* Sc₃OsC₄ (Immm, #71): r2SCAN (remark: not checked against measurements; the lattice has imaginary phonons at 295 K in one or more functionals) percentage C s character of the projected density of states at the Fermi level 1 %, C p contribution to the projected density of states at the Fermi level 37 %